DFT results

| Crystal | Symmetry | Method | Volume [Å³ per atom] |
|---|---|---|---|
| CuAu-ordered InGaP2 | P-4m2 | GGA-PBEsol | 23 |